Simulation summary

Ag4Br5Cl2 [P-1] was studied in r2SCAN+rVV10, where its formation energy equals -0.3 eV per atom. hexagonal SnZr₄GeC₂ [P6̄m2] was studied in DFT-r2SCAN, where its band centre from the Fermi level (filled shells, Ge 4s) equals -8.63 eV, its electrons per atom (filled shells, Ge 4p) equals 2.8, its band centre from the Fermi level (filled shells, Ge 4p) equals -2.66 eV, its electrons per atom (filled shells, C 2p) equals 3.3 and its band centre from the Fermi level (filled shells, C 2p) equals -3.38 eV. β-MgSO₄ was studied in DFT-r2SCAN, where its nearest neighbours (S–O) equals 1.46 Å and its nearest neighbours (Mg–O) equals 2.01 Å. Within DFT-r2SCAN, hexagonal Sc₃ZnN₂ [P6₃/mmc] is found to have a formation energy of -1.5 eV per atom. monoclinic VSb₃P₄O₁₆ [Pm] was studied in r2SCAN+U shifted to the HSE06 gap, where its refractive index at long wavelengths equals 1.87, its electronic permittivity equals 3.50, its refractive index at 589 nm equals 1.92, its birefringence at long wavelengths equals 0.090, its birefringence at 589 nm equals 0.105 and its onset of direct absorption at 1 per μm equals 3.83 eV. rhombohedral Au₆PdBa₂Si [R3̄m] was studied in DFT-r2SCAN, where its quadrupole coupling size (Pd) equals 94.4 MHz, its highest NQR line (Pd) equals 28.3 MHz, its field gradient Vzz (Si) equals 2.07 ×10²¹ V/m² and its field gradient's asymmetry (Si) equals 0.00. tetragonal Pt₂YLa₂ [P4/mbm] was studied in DFT-r2SCAN, where its interband ε2 (0.5 eV) equals 86, its interband ε2 (0.75 eV) equals 52, its interband ε2 (1 eV) equals 40, its interband ε2 (1.25 eV) equals 36, its interband ε2 (1.5 eV) equals 24 and its interband ε2 (2 eV) equals 13. Within r2SCAN+rVV10, Ba6Sb3P [P21/c] is found to have an electrons per atom (filled shells, P 3p) of 5.0 and a band centre from the valence band top (filled shells, P 3p) of -0.83 eV. Within DFT-r2SCAN, NdOs2B2 [Fddd] is found to have a colour CIELAB (L*) of 77, a colour CIELAB (a*) of -3, a colour CIELAB (b*) of 8 and a colour CIELAB (C*) of 8. monoclinic YLaO₃ [C2] was studied in DFT-r2SCAN, where its electrons per atom (filled shells, La 5d) equals 1.2, its band centre from the valence band top (filled shells, La 5d) equals -1.86 eV, its electrons per atom (filled shells, La 4f) equals 0.2, its band centre from the valence band top (filled shells, La 4f) equals -0.98 eV, its electrons per atom (filled shells, Y 4d) equals 1.1 and its band centre from the valence band top (filled shells, Y 4d) equals -1.84 eV. Within DFT-HSE06, monoclinic Pa₂O₅ [C2/c] is found to have a calculated band gap of 4.5 eV. Within DFT-r2SCAN, tetragonal In₂AuMg₄ [I4/mmm] is found to have a width of hyperbolic range of 0.00 eV and a mean interband ε2 from 800 to 2500 nm of 51. triclinic Sr₂CuH₂Se₄O₁₂ [P1̄] was studied in DFT-r2SCAN, where its electron density of states mass equals 13 m_e, its effective density of conduction states at 300 K equals 1.1e+21 per cm³, its distance to the next conduction band of its spin equals 2.07 eV, its hole density of states mass equals 16 m_e, its effective density of valence states at 300 K equals 1.6e+21 per cm³ and its distance to the next valence band of its spin equals 0.39 eV. Within GW (G0W0 from r2SCAN), orthorhombic TaInZn₂N₄ [Pmn2₁] is found to have a calculated band gap of 3.0 eV. K3TiF8 [Cmcm] was studied in DFT-HSE06, where its calculated band gap equals 4.4 eV. YTaNi2Sn2 [Pmn21] was studied in DFT-r2SCAN, where its volume equals 19 Å³ per atom. Within DFT-HSE06, cubic Rh₄Pt₃SrO₁₂ [Im3̄] is found to have a calculated band gap of 0.0 eV. rhombohedral Pd₇P₃ [R3̄] was studied in DFT-r2SCAN, where its width of hyperbolic range equals 0.00 eV and its mean interband ε2 from 800 to 2500 nm equals 42. Within DFT-r2SCAN, orthorhombic Zn₃AgSr₂ [Fmmm] is found to have a width of hyperbolic range of 0.00 eV and a mean interband ε2 from 800 to 2500 nm of 23. rhombohedral AuPtMg₄ [R3̄m] was studied in DFT-r2SCAN, where its volume equals 21 Å³ per atom. Within r2SCAN+U+rVV10, triclinic Tl₂Ni(H₂P₂O₇)₂·2H₂O [P1̄] is found to have an other spins edge below the valence band top of 0.05 eV and an other spins edge above the conduction band bottom of 0.35 eV. Within DFT-r2SCAN, tetragonal Cu₄Nb₄TaSi₄ [I4/m] is found to have an electrons per atom (filled shells, Ta 5d) of 4.0, a band centre from the Fermi level (filled shells, Ta 5d) of -2.43 eV, an electrons per atom (filled shells, Nb 4d) of 4.5, a band centre from the Fermi level (filled shells, Nb 4d) of -2.52 eV, an electrons per atom (filled shells, Cu 3d) of 9.7 and a band centre from the Fermi level (filled shells, Cu 3d) of -3.80 eV. triclinic Zr₃Sc₄O₁₂ [P1̄] was studied in DFT-r2SCAN, where its elastic constant (C44) equals 94.0 GPa, its elastic constant (C55) equals 104 GPa, its elastic constant (C66) equals 95.5 GPa, its elastic constant (C14) equals -18.1 GPa, its elastic constant (C15) equals 6.4 GPa and its elastic constant (C16) equals -4.5 GPa. Ba2In [I4/mmm] was studied in DFT-r2SCAN, where its resistivity times mean free path along worst axis equals 88.5 ×10⁻¹⁶ Ω m². tetragonal AuAgPdSc [I4̄m2] was studied in DFT-r2SCAN, where its plasma frequency equals 4.49 eV, its rms Fermi velocity equals 5.79 ×10⁵ m/s, its resistivity times mean free path equals 15.3 ×10⁻¹⁶ Ω m², its lowest plasma frequency equals 4.32 eV, its highest plasma frequency equals 4.80 eV and its resistivity times mean free path along best axis equals 12.6 ×10⁻¹⁶ Ω m². trigonal Mn₂BaF₆ [P3̄1m] was studied in DFT-HSE06, where its calculated least direct gap equals 4.79 eV. orthorhombic In₂Ag₅Mg₂ [Amm2] was studied in DFT-r2SCAN, where its interband ε2 (3 eV) equals 9.9 and its interband ε2 (5 eV) equals 1.8. Within DFT-r2SCAN, Co2NiZnC [P4/mmm] is found to have a net magnetic moment of 0.0 μB per atom. Within DFT-r2SCAN, orthorhombic PtRhMoNb [Pmmm] is found to have a permittivity at 633 nm (ε1) of 4.0 and a permittivity at 633 nm (ε2) of 40. monoclinic PaNa₂Po₃ [C2/m] was studied in r2SCAN+rVV10, where its volume equals 35 Å³ per atom. Within r2SCAN+rVV10, 237Np Mössbauer spectroscopy of trigonal NpCsSeS [P3̄m1] is found to have a mean isomer shift against NpAl2 of 23 mm/s. Within DFT-r2SCAN, tetragonal In₄Pt₃PdSr₂ [P4̄m2] is found to have a quadrupole coupling size (Pd) of 129 MHz and a highest NQR line (Pd) of 38.6 MHz.